DFT results

Task: estimate the r2SCAN+U+rVV10 result for ZnMo3F20 (zinc molybdenum fluoride) [P-1].
Answer: net magnetic moment 0.00 μB/atom

Q: What does rev-vdW-DF2 give for BiTcO5 [P-1]?
A: The net magnetic moment is 0.00 μB/atom.